## wurtzite lithium fluoride
r2SCAN, for one domain at 0 K results
absolute value of the piezoelectric charge constant d_33 along the c axis: 31.1 pC/N

## ScGaO3 (Pna21, orthorhombic)
r2SCAN, for one domain at 0 K results
absolute value of the piezoelectric charge constant d_33 along the c axis: 1.2 pC/N

## NaBa4Al2B8O18Cl3 (P42nm)
r2SCAN, for one domain at 0 K results
absolute value of the piezoelectric charge constant d_33 along the c axis: 2.6 pC/N

## LiCuAl7O14H5 (R3m, rhombohedral)
r2SCAN, for one domain at 0 K results
absolute value of the piezoelectric charge constant d_33 along the c axis: 28.8 pC/N

## LiCaCuSiS4 (P31, trigonal)
r2SCAN, for one domain at 0 K results
absolute value of the piezoelectric charge constant d_33 along the c axis: 7.2 pC/N

## wurtzite magnesium telluride (P63mc, hexagonal)
r2SCAN, for one domain at 0 K results
absolute value of the piezoelectric charge constant d_33 along the c axis: 6.3 pC/N

## Mg2TaN3 (Cmc21)
r2SCAN, for one domain at 0 K results
absolute value of the piezoelectric charge constant d_33 along the c axis: 24.5 pC/N

## Ti6O9(BO3)N (P-6, hexagonal)
r2SCAN, for one domain at 0 K results
absolute value of the piezoelectric charge constant d_33 along the c axis: 0.0 pC/N

## tetragonal perovskite lead titanium oxide
r2SCAN, for one domain at 0 K results
absolute value of the piezoelectric charge constant d_33 along the c axis: 105.3 pC/N

## 27R-carborundum (R3m, rhombohedral)
r2SCAN, for one domain at 0 K results
absolute value of the piezoelectric charge constant d_33 along the c axis: 0.2 pC/N

## lithium chloride (LiCl) (P63mc, hexagonal)
r2SCAN, for one domain at 0 K results
absolute value of the piezoelectric charge constant d_33 along the c axis: 18.3 pC/N

## Na2MgCrO4 (Pc, monoclinic)
r2SCAN+U, for one domain at 0 K results
absolute value of the piezoelectric charge constant d_33 along the c axis: 24.7 pC/N

## LiAl4O5(OH)3 (R3m, rhombohedral)
r2SCAN, for one domain at 0 K results
absolute value of the piezoelectric charge constant d_33 along the c axis: 20.9 pC/N

## YAl3N4 (P63mc, hexagonal)
r2SCAN, for one domain at 0 K results
absolute value of the piezoelectric charge constant d_33 along the c axis: 9.5 pC/N

## calcium pyroniobate (Ca2Nb2O7) (Pna21, orthorhombic)
r2SCAN, for one domain at 0 K results
absolute value of the piezoelectric charge constant d_33 along the c axis: 10.0 pC/N

## CaMgCd2O4 (Pmn21, orthorhombic)
r2SCAN, for one domain at 0 K results
absolute value of the piezoelectric charge constant d_33 along the c axis: 83.8 pC/N